Computed values

crystal, case, functional, remark, ¹⁷O quadrupolar coupling constant C_Q [MHz]
amorphous Ga-Zn-O with Ga:Zn = 1:1, "O atom (bonded to 1 Ga and 3 Zn at 1.89 to 2.10 Å), defect-free, quenched sample 6", HSE06 on r2SCAN geometries, "such values missed their lab check; a learned potential made the glass; the sign means little, as η is near 1", -3.54
amorphous In-Zn-O with In:Zn = 2:1, "O atom (bonded to 3 In and 1 Zn at 2.08 to 2.19 Å), defect-free, quenched sample 5", HSE06 on r2SCAN geometries, such values missed their lab check; a learned potential made the glass, -3.68
amorphous Ga2O3, "O atom (bonded to 3 Ga at 1.85 to 1.93 Å) (the lower in coupling of 2 such), defect-free, quenched sample 6", HSE06 on r2SCAN geometries, such values missed their lab check; a learned potential made the glass, 4.71
amorphous In-Ga-O with In:Ga = 1:1, "O atom (bonded to 3 In; 3.16 Å from the defect) at interstitial H (charge -1; as H on metal; nearest metals Ga at 1.7 Å, Ga at 2.0 Å, In at 3.1 Å, In at 3.1 Å and In at 3.3 Å)", LAK on r2SCAN geometries, such values missed their lab check; a learned potential made the glass; usually not the lowest form at this charge, 5.67
amorphous In-Zn-O with In:Zn = 1:5, "O atom (bonded to 4 Zn at 1.95 to 2.05 Å), defect-free, quenched sample 4", HSE06 on r2SCAN geometries, such values missed their lab check; a learned potential made the glass, 3.30
amorphous In-Ga-Zn-O (In:Ga:Zn = 1:4:1), "O atom (bonded to 3 Ga and 1 Zn; 3.09 Å from the defect) at an O vacancy holding one H (charge +1; as H on metal; the missing O was bonded to 2 Ga; nearest metals Ga at 1.8 Å, Ga at 2.4 Å, Zn at 2.7 Å, Ga at 2.9 Å and Zn at 3.0 Å)", HSE06 on r2SCAN geometries, "such values missed their lab check; a learned potential made the glass; the sign means little, as η is near 1", 1.14
amorphous In-Ga-Zn-O (In:Ga:Zn = 3:1:1), "O atom (bonded to 2 In and 2 Zn; 3.15 Å from the defect) at an O vacancy (charge +2; the missing O was bonded to 3 In and 1 Zn; nearest metals In at 2.2 Å, In at 2.4 Å, Zn at 2.7 Å, In at 2.7 Å and Zn at 2.9 Å)", LAK on r2SCAN geometries, such values missed their lab check; a learned potential made the glass, -2.19
amorphous Ga-Zn-O with Ga:Zn = 2:1, "O atom (bonded to 2 Ga and 1 Zn at 1.86 to 1.97 Å), defect-free, quenched sample 6", HSE06 on r2SCAN geometries, such values missed their lab check; a learned potential made the glass, 5.52